BiSbBr6, ultrathin sheet; HSE; CBM depth below vacuum 4.2 eV
(010) monoclinic PbAu2BaO4 surface (C2/m), t_film = 9.5 Å; r²SCAN; CBM depth below vacuum 4.7 eV
ZnS, (110) film, about 10 Å thick; HSE06+D3(BJ); CBM depth below vacuum 3.1 eV
(0001) rhombohedral indium oxide surface, t_film = 12.3 Å; HSE06@PBE; CBM depth below vacuum 4.8 eV; vs measured: In2O3 (Ia-3): electron affinity = 4.3 eV
SnSiO4 (P-421m), (100) surface, 9.1 Å film; GGA-PBE; CBM depth below vacuum 5.5 eV
SnZnSSe (R3m), sheet, 2 layers; DFT-LDA (remark: doubtful); CBM depth below vacuum 4.0 eV
rhombohedral ZrNCl (zirconium nitride chloride) (R-3m), ultrathin sheet, 2 layers thick; vdW-DF-cx; CBM depth below vacuum 4.8 eV
GeTiO3, aluminum dopant on a germanium site in a sheet, substitution level 1/6; HSE03 (remark: doubtful); CBM depth below vacuum 4.4 eV
(11-20) rhombohedral NaHFCl surface (R3m), t_film = 8.1 Å; r²SCAN; CBM depth below vacuum 1.8 eV
(100) monoclinic Nb2S5 surface (C2), t_film = 19.5 Å; optB86b-vdW; CBM depth below vacuum 5.8 eV
tiemannite (mercury selenide), (110) surface, t_film = 10.9 Å; WC; CBM depth below vacuum 4.8 eV
(11-20) rhombohedral ordered AlP0.5As0.5 surface (R3m), t_film = 7.9 Å; rSCAN; CBM depth below vacuum 4.4 eV
wurtzite GaAs (P63mc), (10-10) surface, 10.3 Å film; r²SCAN; CBM depth below vacuum 3.8 eV; vs measured: GaAs (cubic, F-43m): electron affinity = 4.07 eV
(100) tetragonal Cd2HgSeTe2 surface (I-4m2), t_film = 9.2 Å; revPBE+D3; CBM depth below vacuum 4.2 eV
(100) tetragonal hafnium oxide surface, t_film = 10.7 Å; revPBE; CBM depth below vacuum 1.7 eV; vs measured: HfO2 (phase not stated): electron affinity = 2.5 eV
Sb4S3Te3, sheet; GGA-PBEsol (remark: doubtful); CBM depth below vacuum 4.3 eV
(001) orthorhombic Zn2MgO3 surface (Immm), t_film = 18.0 Å; GGA-PBE; CBM depth below vacuum 4.5 eV
MgO (Fm-3m), (001) surface, 10.5 Å film; GGA-PBEsol; CBM depth below vacuum 1.6 eV; vs measured: MgO (Fm-3m): electron affinity = 1 eV
Pb2SSe (P3m1), (11-20) surface, 4.2 Å film; DFT-LDA; CBM depth below vacuum 3.8 eV
alpha-Ga2O3 (R-3c), (0001) surface, 4.5 Å film; GGA-PBEsol; CBM depth below vacuum 3.8 eV; vs measured: Ga2O3 (C2/m): electron affinity = 4 eV
ordered In0.5Ga0.5Se0.5Te0.5, ultrathin sheet; PW91 (remark: doubtful); CBM depth below vacuum 4.6 eV
CaMgH4 (P21/m), (001) surface, 12.0 Å film; GGA-PBE; CBM depth below vacuum 2.2 eV
PtS2 (P-3m1), sheet, 1 layer; DFT-LDA; CBM depth below vacuum 4.8 eV
GeTe (germanium telluride), (11-20) thin film, slab thickness of about 13 Å; GGA-PBE; CBM depth below vacuum 4.1 eV
monoclinic ordered W0.5Mo0.5Se0.5Te1.5 (C2/m), ultrathin sheet, 2 layers thick; PW91; CBM depth below vacuum 3.6 eV
rhombohedral BiSbSe3 (R3m), ultrathin sheet, 1 ML; PBEsol+D3(BJ) (remark: doubtful); CBM depth below vacuum 4.9 eV
(001) cubic CsO4Cl surface (F-43m), t_film = 8.1 Å; PBE0@PBE; CBM depth below vacuum 0.7 eV
monoclinic PdPtS4 (P2/m), ultrathin sheet, 1 ML; GGA-PBE; CBM depth below vacuum 4.9 eV
(110) zinc-blende cadmium sulfide surface (F-43m), t_film = 16.5 Å; HSEsol; CBM depth below vacuum 4.5 eV; vs measured: CdS (P63mc): electron affinity = 4.5 eV (n-type)
ordered AlTe0.5Se0.5, ultrathin sheet; r²SCAN; CBM depth below vacuum 3.7 eV
SnCSi6 (R3m), (11-20) surface, 3.7 Å film; PBEsol+SOC; CBM depth below vacuum 4.5 eV
rhombohedral Sb2Te3 (antimony telluride) (R-3m), ultrathin sheet, 3 layers thick; HSE; CBM depth below vacuum 4.3 eV